Calculated properties

ZrNi4Sb (F-43m, cubic) by DFT (r2SCAN) => magnetic moment per atom 0.18 μB per atom
BaLaTi2O6 (P4/mmm, tetragonal) by DFT-PBE => magnetic moment per atom 0.00 μB per atom
silver sodium nitrite (NaAg(NO2)2) (Pmm2, orthorhombic) by DFT (r2SCAN) => magnetic moment per atom 0.00 μB per atom
Ac2O2Se (Pnma, orthorhombic) by DFT-PBE => magnetic moment per atom 0.00 μB per atom